The removal of one surface atom as Si(g) on 4H-SiC(11-20), clean before adsorbing 0.9 O nm⁻² (cell area 1.07 nm²) was studied in RPBE//r2SCAN+rVV10 (remark: not checked against measurements; a rebuilt layer, which a real surface needn't reach; an upper bound; this coverage is unstable against its neighbours, or a lower structure was missed), where its ΔE_removal at the most favorable site found, with any ligands drawn from the surface equals 6.61 eV.

The removal of one surface atom as GaO(g) on initially unpassivated GaAs(110) with oxygen adsorbed to an areal density of 17.7 atoms/nm² (cell area 1.35 nm²) was studied in HSE06//r2SCAN+rVV10 (remark: not checked against measurements; a rebuilt layer, which a real surface needn't reach; an upper bound), where its ΔE_removal at the most favorable site found, with any ligands drawn from the surface equals 6.08 eV.